DFT results

- β-Si3N4(0001) with 6.0 NH2 and 6.0 NH per nm², reaction Al-N-H* + Si2Cl6 → Al-N-Si(SiCl3)Cl2* + HCl (next cycle's ligand exchange; following N-H* + AlMe3 → N-AlMe2* + CH4 and then N-AlMe2* + NH3 → N-AlMe(NH2)* + CH4 and then N-AlMe(NH2)* + NH3 → N-Al(NH2)2* + CH4; the grafted Al is bonded to one N and two NH2 of the surface; SiCl3 = trichlorosilyl), 1.50 nm² cell: r2SCAN+rVV10 (remark: this method missed its lab check on barriers; a higher saddle may lie on the way) activation barrier (from the adsorbed state) 1.38 eV, transition-state energy (relative to the separated reactants) -0.33 eV, reverse barrier (from the adsorbed products) 1.13 eV
- α-cristobalite SiO2(101) with 4.9 single silanols per nm², reaction O-BMe2* + O3 → O-BMe(OOOMe)* (oxidant's insertion; following O-H* + BMe3 → O-BMe2* + CH4; the grafted B is bonded to one O of the surface), 1.63 nm² cell: rev-vdW-DF2//r2SCAN+rVV10 (remark: not checked against measurements; a barrierless path may exist; a lower path may exist; one determinant describes ozone poorly; other bonds change too) activation barrier (from the adsorbed state) 0.14 eV, transition-state energy (relative to the separated reactants) -0.10 eV, reverse barrier 2.91 eV, overall barrier (largest rise from any state to a later one) 0.14 eV
- otherwise clean InAs(110), reaction Cl* + H* → HCl(g) (recombinative desorption) at two top atoms that face each other across a trough (In-Cl and As-H), 1.57 nm² cell: rev-vdW-DF2//r2SCAN+rVV10 (remark: r2SCAN+rVV10 missed its lab check on barriers) activation barrier 0.42 eV, reverse barrier (from the adsorbed products) 0.01 eV, overall barrier (largest rise from any state to a later one, desorption included) 0.89 eV
- otherwise H-terminated Ge(001)-(2×1), reaction SiHCl3(g) → SiHCl2* + Cl* (dissociative adsorption; SiHCl2 goes to the Ge atom and Cl to the Sn atom) at the two atoms of one dimer (bare Ge and bare Sn), 2.56 nm² cell: r2SCAN+rVV10 (remark: this method missed its lab check on barriers) activation barrier (from the adsorbed state) 0.56 eV, transition-state energy (relative to the separated reactants) 0.13 eV, reverse barrier 1.62 eV, overall barrier (largest rise from any state to a later one) 0.56 eV
- Ta(110) with 0.8×10¹⁴ F/cm² on its terrace, etch step *TaF2 + *F → TaF3(g) (the Ta is an adatom, and takes F from the terrace), 1.23 nm² cell: rev-vdW-DF2//r2SCAN+rVV10 (remark: not checked against measurements) activation barrier 0.89 eV, reverse barrier (from an intermediate) 0.41 eV
- H-Si(110) surface with each top Si atom singly terminated, etch step (*Si)(*SiH)2SiF + HF(g) + NH3(g) → (*SiH)2SiF2 + *SiH + NH3(g) (HF breaking the Si-Si back bond, with NH3 as the proton's relay), 1.25 nm² cell: HSE06-D3(BJ)//r2SCAN+rVV10 with a ωB97M-V cluster correction (remark: r2SCAN+rVV10 missed its lab check on barriers; the saddle may be that of another motion) activation barrier (from the adsorbed state) 1.19 eV, transition-state energy (relative to the separated reactants) 0.33 eV, reverse barrier (from the adsorbed products) 1.53 eV, overall barrier (largest rise from any state to a later one, desorption included) 1.19 eV
- otherwise H-saturated Ge(110), reaction Ga(CH3)2* + H* → GaCH3* + CH4(g) (elimination from an adsorbed fragment; the group's CH3 leaves with the other site's H) at two bonded surface atoms (Ge-Ga(CH3)2 and Ge-H), 1.36 nm² cell: rev-vdW-DF2//r2SCAN+rVV10 (remark: not checked against measurements) activation barrier 1.67 eV, reverse barrier (from the adsorbed products) 1.58 eV
- a-AlOF, ligand transfer F* + SiBr4 → Br* + SiFBr3, which hands Br to a top Al atom (originally bonded to 4 F and 2 O), 1.39 nm² cell: r2SCAN+rVV10 (remark: this method missed its lab check on barriers; a lower path may exist; one site of one small amorphous model; the barrier may be largely the molecule's release from another site; the starting site has a lower form) activation barrier (from the adsorbed state) 1.34 eV, transition-state energy (relative to the separated reactants) 0.68 eV, reverse barrier (from the adsorbed products) 0.74 eV
- GaAs (111)B (clean, 2x2 reconstruction), reaction GaCl3(g) → GaCl2* + Cl* (dissociative adsorption) at two atoms of one trimer (bare As and bare As), 1.66 nm² cell: rev-vdW-DF2//r2SCAN+rVV10 (remark: r2SCAN+rVV10 missed its lab check on barriers) activation barrier (from the adsorbed state) 1.04 eV, transition-state energy (relative to the separated reactants) 0.27 eV, reverse barrier 0.62 eV
- amorphous Si$_{2}$N$_{2}$O surface with 1.7 NH$_{2}$/nm², 3.4 OH/nm² and 3.4 NH/nm², etch step (*NH)(*O)SiF2 + HF(g) → (*NH)SiF3 + *OH (HF breaking the Si-O back bond; once the site has reacted with 1 HF), at the Si that starts bonded to F at 1.58, F at 1.60, O at 1.62 and N at 1.68 Å, whose 1.62 Å bond breaks, 1.18 nm² cell: RPBE//r2SCAN+rVV10 (remark: r2SCAN+rVV10 missed its lab check on barriers; a higher saddle may lie on the way; its edge-sharing tetrahedra may be unusually reactive; one patch of a glass that a learned potential made; one site of one small amorphous model; the surface is metastable, as it has a lower form) activation barrier (from the adsorbed state) 2.09 eV, transition-state energy (relative to the separated reactants) 1.41 eV, reverse barrier 1.37 eV
- anatase TiO$_{2}$(001) with a terminal hydroxyl coverage of 4.7 OH/nm², reaction O-H* + AlMe2(OiPr) → O-AlMe(OiPr)* + CH4 (first ligand exchange), 1.28 nm² cell: RPBE//r2SCAN+rVV10 (remark: r2SCAN+rVV10 missed its lab check on barriers; a barrierless path may exist) activation barrier (from the adsorbed state) 0.78 eV, transition-state energy (relative to the separated reactants) 0.79 eV, reverse barrier (from the adsorbed products) 1.90 eV
- TiN(111), Ti-terminated, no adsorbates, etch step Cl2(g) → 2 Cl (each on 3 Ti) (Cl2 breaking its Cl-Cl bond), 0.93 nm² cell: r2SCAN+rVV10 (remark: not checked against measurements; no saddle was found; r2SCAN+rVV10's magnetism here may be an artefact) activation barrier (from the start of the path) 0.00 eV
- LaF$_{3}$(0001) facet, ligand transfer F* + SiBr(CH3)3 → Br* + SiF(CH3)3, which hands Br to a top La atom (originally bonded to 9 F), 1.33 nm² cell: ωB97M-V//r2SCAN+rVV10 (remark: r2SCAN+rVV10 missed its lab check on barriers) activation barrier (from the adsorbed state) 0.70 eV, transition-state energy (relative to the separated reactants) 0.03 eV, reverse barrier (from the adsorbed products) 0.42 eV
- bare wz-ZnO(10$\bar{1}$0) surface, reaction N2H4 → NHNH2* + H* (dissociative adsorption), 1.34 nm² cell: HSE06-D3(BJ)//r2SCAN+rVV10 (remark: r2SCAN+rVV10 missed its lab check on barriers; a lower path may exist) activation barrier (from the adsorbed state) 0.69 eV, transition-state energy (relative to the separated reactants) -1.15 eV, reverse barrier 0.48 eV
- hydroxylated bixbyite In$_{2}$O$_{3}$(111) (3.4 bridging OH nm⁻²), reaction O-H* + Si2Cl6 → O-Si(SiCl3)Cl2* + HCl (first ligand exchange; SiCl3 = trichlorosilyl), 1.78 nm² cell: rev-vdW-DF2//r2SCAN+rVV10 (remark: r2SCAN+rVV10 missed its lab check on barriers; a more strongly bound state lies off this path; other bonds change too) activation barrier (from the adsorbed state) 0.50 eV
- clean (111) surface of Pt, reaction Br* + H* → HBr (ligand's removal by adsorbed hydrogen; following HBr → Br* + H*), 1.07 nm² cell: rev-vdW-DF2//r2SCAN+rVV10 (remark: not checked against measurements; its electronic state is in doubt; the products lie above the transition state; the saddle covers only part of the step; the saddle may be that of another motion) activation barrier 0.15 eV, overall barrier (largest rise from any state to a later one, desorption included) 1.43 eV